an N dangling bond bonded to three Ga in the Al2SiO5/GaN(0001) interfacial region (1.0 Å into the GaN from interface 2, the N face, (000-1), of GaN against Al2SiO5, total charge 0, reaction: N-H → bare N + H on a nearby anion) was studied in RPBE + transition-state theory with a kT/h prefactor (remark: one path at one site in one model; not checked against measurements), where its log₁₀ of the forward reaction rate (s⁻¹) including zero-point energy at 125 °C equals -9.3 and its log₁₀ of the forward reaction rate (s⁻¹) including zero-point energy at 400 °C equals 0.0.